DFT results

At the r²SCAN level, Zr3PdPt2Ga2Al (Amm2) shows a V/N of 17.6 Å3/atom.
At the r²SCAN level, Zn4Al (I4/m) shows a magnitude of e²qQ/h at the Al site of 0.179 MHz and a highest zero-field quadrupole resonance frequency of the Al nuclei of 0.054 MHz.
According to r2SCAN+rVV10, Zn2AuGaTe4 (I-42m) has an Au 5d orbital occupancy per atom of 9.8, an occupied Au 5d band centre relative to the VBM of -3.66 eV, a Zn 3d orbital occupancy per atom of 10, an occupied Zn 3d band centre relative to the VBM of -7.31 eV, a Ga 4s orbital occupancy per atom of 1.2 and an occupied Ga 4s band centre relative to the VBM of -7.50 eV.
At the r²SCAN level, SrMnAuP (P4/nmm) shows a 4d-projected local density of states at the Fermi level per eV per strontium atom of 0.39, a 3d-projected local density of states at the Fermi level per eV per manganese atom of 0.61, a 5d-projected local density of states at the Fermi level per eV per gold atom of 0.052 and a 3p-projected local density of states at the Fermi level per eV per phosphorus atom of 0.054.